* O vacancy with 2 N in place of 2 O beside it near the interface of orthorhombic Hf0.5Zr0.5O2(100) on amorphous SiO2, 0.7 Å into the orthorhombic Hf0.5Zr0.5O2 from interface 1: r2SCAN (remark: one site in one model; involves a charge at which two N have bonded as N2 or its anion; the defect moves or rebonds away from this site; includes a wider rearrangement of the stack; its depth differs with its charge; the same calculation in HSE06 missed its lab check) (+6/+4) charge transition level above the VBM of orthorhombic Hf0.5Zr0.5O2 0.78 eV